Computed values

We ran CCSD(T)//ωB97X-D3(BJ) on gaseous GeI2 (name: diiodogermylene) (remark: not checked against measurements; probably a little low, as the bonds to iodine come out too short) and found that its EA_v is 1.62 eV and its vertical photodetachment energy of the anion is 1.94 eV.
We ran RPBE//rev-vdW-DF2 on the reaction Ni(tmeda)Cl* → Ni(tmeda)* + Cl* on Al/Ni-terminated NiAl(110) (tmeda: tetramethylethylenediamine) (remark: this method puts whole depositions too far uphill) and found that its ΔE_rxn (species adsorbed separately) is 0.00 eV.
We ran r2SCAN molecular dynamics on one impact of a neutral 25 eV Ar atom on Si(100)-(2×1), with one F on each dimer atom (incident along the normal, aimed at a point 0.1 Å from the highest atom, which is F, on a line that passes 0.11 Å from F 1.5 Å above the top and 0.60 Å from Si at the top, slab at 0 K, depths below the host's highest atom, negative above it) (remark: one trajectory, not a mean) and found that its E_kin of the slab at 88.1 fs is 12.10 eV, its E_kin of the slab at 129.5 fs is 5.71 eV, its E_kin of the slab at 213.5 fs is 9.02 eV, its E_kin of the slab at 294.3 fs is 8.91 eV, its E_kin of the slab at 387.3 fs is 7.38 eV and its E_kin of the slab at 441.3 fs is 6.56 eV.
We ran LAK ΔSCF on r2SCAN geometries on a hydroxyl's O at interstitial H (charge +1) in a-In–Ga–Zn–O with cation ratio In:Ga:Zn = 4:1:1 (remark: a learned potential made the glass; without the cell's charged background, about 0.2 eV higher per unit of positive charge; some sites aren't minima in HSE06; some sites include a lasting rearrangement of the glass) and found that its ΔEB(O 1s) relative to the O average in the defect-free film (mean of 16 sites) is 1.65 eV, its O 1s BE shift vs. the defect-free film's O mean (lowest of 16 sites) is 0.99 eV, its XPS binding-energy shift of O 1s from the oxygen average in the defect-free film (highest value among 16 sites) is 2.51 eV, its average O 1s binding energy shift of the 3 O atoms coordinated by 2 In, with respect to the O average in the defect-free film is 1.28 eV, its average O 1s binding energy of the 5 sites bonded to 2 In and 1 Zn minus the average for O in the defect-free film is 1.66 eV and its average O 1s binding energy shift of the 5 O atoms coordinated by 3 In, with respect to the O average in the defect-free film is 1.85 eV.
We ran r2SCAN on HSE06 geometries on a Cr-for-Ga substitution in InGaZnO4 (P2/m, no. 10) (Ga and Zn ordered in rows, charge 0, spin 3/2, about Cs symmetry, nucleus: Ga with 5 O at 1.90 to 2.14 Å, 3.06 Å from the atom with the most spin) (remark: the isotropic part lacks core polarization; in a test radical the isotropic part was over 25% off the all-electron value) and found that its isotropic hf interaction constant a of ⁶⁹Ga is 37.9 MHz and its ⁶⁹Ga anisotropic hyperfine parameter b (A∥ = a + 2b) is 1.14 MHz.
When V_N near the Si3N4/GaN interface on the polar faces of GaN (1.4 Å into the GaN from interface 1, the Ga face, (0001), of GaN against Si3N4, total charge +1, reaction: the N vacancy + H2 → 2 H on its cations) is calculated with DFT-r2SCAN (remark: one path at one site in one model; the start is hardly a minimum; not checked against measurements), the forward reaction barrier is 0.01 eV and the ΔE_rxn is -1.97 eV.
When t-phase (P42/nmc) Hf0.5Zr0.5O2 with an uncompensated O-vacancy concentration of 3.12% of O sites (stress-free, one quasi-random Hf16Zr16O62 cell) is calculated with DFT-r2SCAN (remark: not checked against measurements), the shortest lattice parameter of the pseudocubic cell is 5.070 Å, the intermediate pseudocubic lattice parameter is 5.071 Å and the largest of the three pseudocubic cell lengths is 5.202 Å.
When the loss of one H atom from adsorbed NH3 to the Mo(110) surface, leaving NH2* and H*, at a CO precoverage of 12.5 per nm² (1.12 nm² cell) is calculated with r2SCAN+rVV10//rev-vdW-DF2 (remark: the same calculation in rev-vdW-DF2 missed its lab check on clean surfaces' barriers; the products may have a lower form, or attract), the reverse activation barrier from the separately adsorbed products is 0.94 eV.
When Sc segregated at the Σ5 (210)[001] symmetric tilt grain boundary in fcc Cu (one solute atom per 0.86 nm²) is calculated with DFT-r2SCAN (remark: only its sign was checked against measurements), the change in Griffith work of interfacial separation per solute atom (Rice-Wang, negative if embrittling), solute at the energetically preferred site on either fracture surface is 0.19 eV and the Δ(2γ_int), solute at its most stable site on either fracture surface is 0.04 J m-2.
When the gas-phase ion-pair formation e⁻ + ZnMe(OPh) → Zn(OPh)⁻ + CH3⁺ + e⁻ is calculated with PBE0-D3(BJ)//ωB97X-D3(BJ) (remark: not checked against measurements), the 0 K thermochemical threshold energy is 10.91 eV.
When a Hf atom (in C6H19BHfN3O2; bonded to 3 N and O, and to O of the surface) of the adsorbed product of the step B-O-H* + Hf(NMe2)4 → B-O-Hf(NMe2)3* + HNMe2 (earlier: BCl3 binds at O-H and loses Cl as HCl, then H2O replaces the grafted group's Cl with OH, releasing HCl (twice)) on hydroxylated α-cristobalite SiO2(101) (single silanols, 4.9 OH/nm²) (coverage 0.61 per nm²) is calculated with r2SCAN ΔSCF on r2SCAN+rVV10 geometries (remark: not checked against measurements; the product may have lower forms; less sure for a transition metal in a compound), the shift of the Hf 4f7/2 core-electron binding energy (CEBE) from that of Hf bonded to 4 N in an isolated Hf(NMe2)4 molecule is 0.67 eV, the initial-state part of the Hf 4f7/2 shift (relative to Hf bonded to 4 N in gaseous Hf(NMe2)4) is 1.12 eV and the final-state (screening) part of the Hf 4f7/2 shift (relative to Hf bonded to 4 N in gaseous Hf(NMe2)4) is -0.45 eV.
We ran r2SCAN+rVV10 on one H2O molecule in Zr2Al2O7 in the amorphous state (at one cell's lowest site, centred 1.09 Å from the nearest atom of the undisturbed glass, closest contact H to O 1.35 Å, at rest) (remark: a learned potential made the glass; bonds of the glass change; for the intact gas, which may also react with the glass) and found that its harmonic vibrational frequency of the guest's 7th highest mode with the glass atoms frozen is 520 1/cm, its harmonic vibrational frequency of the guest's 8th highest mode with the glass atoms frozen is 400 1/cm and its harmonic vibrational frequency of the guest's 9th highest mode with the glass atoms frozen is 230 1/cm.